[DFT (r2SCAN)] CaPb3 [Pm-3m, cubic]: formation energy from the elements = -0.40 eV atom⁻¹
[WC] BaTiPb2O6 [P4mm] (remark: doubtful: it includes the strain energy of another functional's geometry): formation energy from the elements = -2.04 eV atom⁻¹
[WC] LaAg7O12 [Im-3, cubic] (remark: doubtful: it includes the strain energy of another functional's geometry): formation energy from the elements = -0.59 eV atom⁻¹
[DFT-PBEsol] C6H12N4O8Sn [P-1, triclinic] (remark: doubtful: it includes the strain energy of another functional's geometry): formation energy from the elements = -0.34 eV atom⁻¹
[DFT-PBEsol] Ti2Co3Cu2 [R3m, rhombohedral]: formation energy from the elements = 0.12 eV atom⁻¹
[SevenNet-l3i5 (machine-learned potential)] Zr6SiGe5 [C2]: formation energy from the elements = -0.84 eV atom⁻¹
[hybrid DFT (HSE06)] Sr2ZrHfO6 [Fm-3m] (remark: doubtful: it includes the strain energy of another functional's geometry): formation energy from the elements = -3.40 eV atom⁻¹
[r²SCAN+D3(BJ)] SrB2PbO6 [R-3] (remark: doubtful: it includes the strain energy of another functional's geometry): formation energy from the elements = -2.41 eV atom⁻¹
[OFR2] WCo7 [Fm-3m] (remark: doubtful: it includes the strain energy of another functional's geometry): formation energy from the elements = 0.07 eV atom⁻¹
[DFT-PBEsol] TaNbTe8 [P422, tetragonal]: formation energy from the elements = -0.31 eV atom⁻¹
[MACE-MPA-0+D3(BJ) (machine-learned potential)] Cs2Sr2STe2 [C2/m, monoclinic]: formation energy from the elements = -1.43 eV atom⁻¹
[DFT (r2SCAN)] BiAuF6 [Fm-3m, cubic]: formation energy from the elements = -1.72 eV atom⁻¹
[DFT (r2SCAN)] Be2Si2P3As [P1], P1 order with 58% unlike pairs: formation energy from the elements = -0.37 eV atom⁻¹
[optB86b-vdW] C18H12CuS12 [P-1, triclinic] (remark: doubtful: it includes the strain energy of another functional's geometry): formation energy from the elements = 0.05 eV atom⁻¹
[r²SCAN+D3(BJ)] VPO5 [P4/nmm, tetragonal]: formation energy from the elements = -2.46 eV atom⁻¹ [measured: VPO5 (phase not stated): formation enthalpy = -1658.5 kJ/mol (298 K)]
[DFT (LDA)] RuN3O3Cl [P63mc, hexagonal] (remark: doubtful: it includes the strain energy of another functional's geometry): formation energy from the elements = -0.39 eV atom⁻¹
[rev-vdW-DF2] In5Ga3Se7S [P3m1]: formation energy from the elements = -0.50 eV atom⁻¹
[TPSS] Li2Ba2AsBi [Ama2] (remark: doubtful: it includes the strain energy of another functional's geometry): formation energy from the elements = -0.97 eV atom⁻¹
[DFT-PBEsol] BaMnP [P4/nmm, tetragonal]: formation energy from the elements = -0.78 eV atom⁻¹
[OFR2] BaGaP2O8 [C2/m] (remark: doubtful: it includes the strain energy of another functional's geometry): formation energy from the elements = -2.26 eV atom⁻¹
[DFT-PBEsol] Dy2O2Se [P-3m1, trigonal]: formation energy from the elements = -3.06 eV atom⁻¹
[rSCAN] SrPd2GaAl [I-4m2, tetragonal]: formation energy from the elements = -0.71 eV atom⁻¹
[DFT (LDA)] C6H5BrN2 [P-1, triclinic] (remark: doubtful: it includes the strain energy of another functional's geometry): formation energy from the elements = -0.12 eV atom⁻¹
[HSE06+D3(BJ)] C2CdN2Se2 [P21/c, monoclinic] (remark: doubtful: it includes the strain energy of another functional's geometry): formation energy from the elements = 0.28 eV atom⁻¹
[DFT-PBEsol] Cs3CuGe4 [Pmmn, orthorhombic]: formation energy from the elements = -0.21 eV atom⁻¹
[BEEF-vdW] CrV2Te4 [Cm] (remark: doubtful: it includes the strain energy of another functional's geometry): formation energy from the elements = -0.18 eV atom⁻¹
[WC] MgCd6Se5Te2 [R3m, rhombohedral] (remark: doubtful: it includes the strain energy of another functional's geometry): formation energy from the elements = -0.55 eV atom⁻¹
[DFT (LDA)] Rb2NaZnF6 [Fm-3m] (remark: doubtful: it includes the strain energy of another functional's geometry): formation energy from the elements = -2.61 eV atom⁻¹
[DFT (r2SCAN)] Pt7Ir [Fm-3m, cubic]: formation energy from the elements = 0.04 eV atom⁻¹
[DFT-PBEsol] Cs2NaSbClF5 [I4mm, tetragonal]: formation energy from the elements = -2.42 eV atom⁻¹
[DFT (r2SCAN)] WTaCo8Al2 [P3m1, trigonal] (remark: doubtful): formation energy from the elements = -0.11 eV atom⁻¹
[DFT-PBEsol] Ag5Si [P-62m, hexagonal]: formation energy from the elements = 0.07 eV atom⁻¹